1. the reaction N2H4* → NH2NH* + H* on Mo(321) precovered with 2.4 (Cp) per nm², 1.67 nm² cell: rev-vdW-DF2 (remark: this method missed its lab check on clean surfaces' barriers; the layer has a lower arrangement that the search missed) forward barrier E$_a$,fwd, referenced to the adsorbed reactant 0.39 eV, reverse activation barrier from the separately adsorbed products 1.26 eV